DFT results

The reaction O-Sb(NMe2)2* + H2O → O-Sb(NMe2)(OH)* + HNMe2 (co-reactant's ligand exchange; following O-H* + Sb(NMe2)3 → O-Sb(NMe2)2* + HNMe2; the grafted Sb is bonded to one O of the surface) on α-cristobalite SiO₂(101) with single silanols (one OH per surface Si) at 4.9 per nm² (1.63 nm² cell) was studied in HSE06-D3(BJ)//r2SCAN+rVV10 (remark: r2SCAN+rVV10 missed its lab check on barriers; a higher saddle may lie on the way; other bonds change too; the saddle covers only a later part of the step; the saddle covers only part of the step), where its backward barrier from the adsorbed products equals 0.37 eV.

The etch step *HfBr + HBr(g) → *HfBr-Br + H (on 1 O), where Br is shared with Hf (HBr splitting its H-Br bond; once the site has reacted with 1 HBr) on clean (-111) facet of m-HfO₂ (1.31 nm² cell) was studied in rev-vdW-DF2//r2SCAN+rVV10 (remark: not checked against measurements; the product isn't quite the equation's; the saddle may be that of another motion), where its reverse reaction barrier with an intermediate as the initial state equals 0.57 eV.

The etch step CCl4(g) → CCl3 (on 2 Mg) + Cl (on 2 Mg), where the CCl3 is held only through its Cl, with no bond from its C to the surface (CCl4 breaking its C-Cl bond) on bare (100)-oriented MgO substrate (1.41 nm² cell) was studied in r2SCAN+rVV10 (remark: not checked against measurements; a far lower form of the product probably exists; the saddle may be that of another motion), where its energy barrier for the reverse reaction equals 0.04 eV.

Within rev-vdW-DF2//r2SCAN+rVV10, the etch step COF2(g) → COF (on 1 As) + F (on 1 In) (COF2 breaking its C-F bond) on bare InAs(110) (1.57 nm² cell) (remark: not checked against measurements; a higher saddle may lie on the way; the path starts from an adduct; the saddle covers only a later part of the step; the saddle covers only part of the step) is found to have an energy barrier for the back reaction of 1.18 eV.

Within r2SCAN, V_O near the orthorhombic HfO₂(100)/amorphous SiO₂ interface (1.9 Å into the amorphous SiO2 from interface 1, total charge 0, reaction: Si-Si + H2 → Si-H + H-Si) (remark: one path at one site in one model; may include a change elsewhere in the stack; the products have a lower arrangement; not checked against measurements) is found to have a barrier height for the reverse reaction of 1.97 eV and an energy of reaction (final minus initial state) of 0.42 eV.

Within rev-vdW-DF2//r2SCAN+rVV10, the etch step (*N)3Si(NH2) + HF(g) + H2O(g) → (*N)2SiF(NH2) + *NH + H2O(g) (HF breaking the Si-N back bond, with H2O as the proton's relay) on amorphous Si₃N₄ with NH₂ and NH surface densities of 4.3 and 4.3 nm⁻² (at the Si that starts bonded to N at 1.73, N at 1.73, N at 1.79 and N at 1.79 Å, whose 1.79 Å bond breaks, 1.16 nm² cell) (remark: r2SCAN+rVV10 missed its lab check on barriers; a higher saddle may lie on the way; a lower path may exist; its edge-sharing tetrahedra may be unusually reactive; one patch of a glass that a learned potential made; one site of one small amorphous model; the product has a lower form; the surface is metastable, as it has a lower form) is found to have a backward barrier from the surface-bound products of 0.51 eV.

The etch step (*Si)GeF3 + HF(g) → *SiH + GeF4(g) (HF breaking the last Ge-Si back bond; once the site has reacted with 2 HF) on dimerized Si₀.₅Ge₀.₅(100)-(2×1) with all dimer atoms singly capped by hydrogen (at the Ge that starts bonded to F at 1.73, F at 1.75, F at 1.75 and Si at 2.39 Å, whose 2.39 Å bond breaks, 1.22 nm² cell) was studied in r2SCAN+rVV10 (remark: this method missed its lab check on barriers; may include the relief of strain in an etched pit; one random arrangement of the alloy), where its backward barrier from the surface-bound products equals 1.74 eV.

Within ωB97M-V//r2SCAN+rVV10, the reaction (O)2Zr(NMe2)2* + H2O → (O)2Zr(NMe2)(OH)* + HNMe2 (co-reactant's ligand exchange; following O-H* + Zr(NMe2)4 → O-Zr(NMe2)3* + HNMe2 and then O-H* + O-Zr(NMe2)3* → (O)2Zr(NMe2)2* + HNMe2; the grafted Zr is bonded to four O of the surface) on hydroxylated monoclinic ZrO₂(-111) with 4.5 bridging OH/nm² (1.33 nm² cell) (remark: r2SCAN+rVV10 missed its lab check on barriers; a higher saddle may lie on the way; the saddle covers only a later part of the step; the saddle covers only part of the step) is found to have a ΔE‡_rev (referenced to an intermediate) of 0.37 eV.

Within RPBE, an O vacancy in the interface region of SiO₂ on Si(001), model 3 (5.7 Å into the amorphous SiO2 from interface 1, total charge 0, reaction: Si-Si + a free H atom → Si• + H-Si, or a bridge of H) (remark: one path at one site in one model; not checked against measurements) is found to have a barrier height for the reverse reaction of 1.26 eV.

Within RPBE//r2SCAN+rVV10, the reaction SiH2Cl* + H* → SiH2* + HCl(g) (elimination from an adsorbed fragment; the group's Cl leaves with the other site's H) at the two atoms of one dimer (Ge-SiH2Cl and Ge-H) on otherwise H-terminated Ge(001)-(2×1) (2.56 nm² cell) (remark: not checked against measurements; a lower path may exist; the path's product lies well above the lowest) is found to have a backward barrier from the adsorbed products of 0.18 eV.

Within r2SCAN+rVV10, the reaction O-AlMe(OiPr)* + O3 → O-Al(OiPr)(OOOMe)* (oxidant's insertion; following O-H* + AlMe2(OiPr) → O-AlMe(OiPr)* + CH4; the grafted Al is bonded to one O and one OH of the surface) on OH-terminated α-Al₂O₃(0001) with a bridging-OH coverage of 15.3 per nm² (1.37 nm² cell) (remark: not checked against measurements; a barrierless path may exist; a higher saddle may lie on the way; a lower path may exist; one determinant describes ozone poorly; the saddle covers only a later part of the step; the saddle covers only part of the step; the saddle may be that of another motion) is found to have an activation energy for the back reaction of 2.22 eV.

Within HSE06+D3(BJ), an O vacancy near the interface of amorphous Al2O3 on SnO(001) (1.7 Å into the amorphous Al2O3 from interface 1, total charge +1, reaction: H in the O vacancy → the vacancy + H on a nearby anion) (remark: one path at one site in one model; the products have a lower arrangement; not checked against measurements) is found to have a barrier height for the reverse reaction of 0.51 eV and an energy of reaction (final minus initial state) of 1.71 eV.

Within HSE06, an O vacancy near the interface of SiO2 on Si0.75Ge0.25(001) strained to Si (5.7 Å into the amorphous SiO2 from interface 1, total charge 0, reaction: Si-Si + HF → Si-F + H-Si) (remark: one path at one site in one model; an end point may not be fully relaxed; not checked against measurements) is found to have a barrier height for the reverse reaction of 3.87 eV.

The reaction OH* + EtOH → OEt* + H2O (surface group's replacement) on hydroxylated wurtzite ZnO(0001), with 5.6 bridging OH per nm² (1.08 nm² cell) was studied in rev-vdW-DF2//r2SCAN+rVV10 (remark: not checked against measurements; a barrierless path may exist; a higher saddle may lie on the way; a lower path may exist; the polar slab has an unscreened field; the product isn't quite the equation's; the saddle covers only a later part of the step; the saddle covers only part of the step), where its backward barrier from the adsorbed products equals 0.04 eV.

Within RPBE, a Si dangling bond (backed by one Ge, one O and one Si) near the interface of HfO2/SiO2 on Si0.5Ge0.5(001) strained to Si (0.4 Å into the Si0.5Ge0.5 from interface 4, the lower (001) face of Si0.5Ge0.5 against SiO2, total charge 0, reaction: Si-H + H′2 → Si-H′ + HH′) (remark: one path at one site in one model; the products have a lower arrangement; the same calculation in HSE06 missed its lab check) is found to have a barrier height for the reverse reaction of 1.60 eV and an energy of reaction (final minus initial state) of 0.70 eV.

Within r2SCAN, an unbroken Si-O bond near the HfO₂-on-Si(001) interface (0.1 Å into the Si from interface 2, the lower (001) face of Si against HfO2, total charge 0, reaction: Si-O + H2 → Si-H + H-O) (remark: one path at one site in one model; the products have a lower arrangement; not checked against measurements) is found to have a barrier height for the reverse reaction of 0.66 eV and an energy of reaction (final minus initial state) of 1.64 eV.

an O vacancy near the interface of amorphous Al₂O₃ on monolayer WSe₂ (3.2 Å into the amorphous Al2O3 from interface 1, total charge +1, reaction: H in the O vacancy → the vacancy + H on a nearby anion) was studied in HISS (remark: one path at one site in one model; an end point may not be fully relaxed; may include a change elsewhere in the stack; a higher saddle may be missing; the path dips below its end; not checked against measurements), where its barrier height for the reverse reaction equals 0.69 eV.

a threefold As with two Ga and one As neighbour, carrying a dangling bond, near the interface of Al₂O₃ on As-terminated GaAs(001) (1.2 Å into the GaAs from interface 1, the upper As-terminated (001) face of GaAs against Al2O3, total charge 0, reaction: As• + HF → As-F + H) was studied in HSE06 (remark: one path at one site in one model; the dangling bond's spin starts on another atom; the released atom ends up bonded, not free; an end point may not be fully relaxed; more than one step, with one saddle converged; the path dips below its end; not checked against measurements), where its barrier height for the reverse reaction equals 1.03 eV.

an O vacancy near the interface of Al-doped HfO2/SiO2 on Si(001) (0.8 Å into the amorphous SiO2 from interface 2, the first interface of SiO2 with HfO2, total charge 0, reaction: Si-Si + a free H atom → Si• + H-Si, or a bridge of H) was studied in RPBE (remark: one path at one site in one model; may include a change elsewhere in the stack; not checked against measurements), where its barrier height for the reverse reaction equals 0.80 eV.

Within r2SCAN+rVV10, an O vacancy near the interface of nitrided SiO2 on the polar faces of 4H-SiC (0.6 Å into the amorphous SiO2 from interface 2, the C face, (000-1), of 4H-SiC against nitrided SiO2, total charge 0, reaction: Si-C + H2O → Si-OH + H-C) (remark: one path at one site in one model; an end point may not be fully relaxed; may include a change elsewhere in the stack; not checked against measurements) is found to have a barrier height for the reverse reaction of 1.95 eV.